Fd-3m LaNi2(110) on P21/c As2Se3(010); r²SCAN+rVV10 with HSE06 band edges (remark: this method failed a lab check: a barrier's change between two metals on one substrate); Schottky barrier to the conduction band 0.82 eV; Schottky barrier to the valence band 1.15 eV
Ba0.5Pb0.5TiO3/AgNbO3 on SrTiO3(001); a dielectric-dependent hybrid + spin-orbit coupling; valence band offset Ev(Ba₀.₅Pb₀.₅TiO₃) − Ev(AgNbO₃) 0.207 eV; theoretical Eg(Ba₀.₅Pb₀.₅TiO₃) 2.465 eV; theoretical Eg(AgNbO₃) 2.178 eV
Fm-3m Pd(111) on C2/m HgCdO2(100); r²SCAN+rVV10 with HSE06 band edges (remark: this method failed a lab check: a barrier's change between two metals on one substrate); Schottky barrier to the conduction band 0.24 eV; Schottky barrier to the valence band 1.61 eV
Cd3Bi on amorphous HfO2; r²SCAN with HSE06 band edges (remark: a learned potential made the glass; doubtful); Schottky barrier to the valence band 3.923 eV